Calculated properties

Ca6GeO8 in Fm-3m, (211) surface | r2SCAN meta-GGA | surface energy σ: 1.40 J/m²
Sr₂ThO₄ in Pbam, F-on-O substitution | the study of a defect (r2SCAN, against HSE06's band edges) | defect formation energy for a midgap Fermi level, minimized over the allowed atomic chemical potentials: -0.97 eV
Ni₁₂Pt₃Al in P4/mmm, (114) face | r2SCAN meta-GGA | surface energy σ: 1.91 J/m²
ordered Hg₀.₂₅Cd₀.₇₅S in P-43m, (100) face | r2SCAN meta-GGA (remark: on (100), next to Cd and S) | r2SCAN H₂(g) dissociative chemisorption barrier: 0.888 eV | E_ads(dissociated H₂, adjacent fragments, r2SCAN): 0.37 eV | DFT-r2SCAN transition-state energy for bond cleavage in H₂: 0.89 eV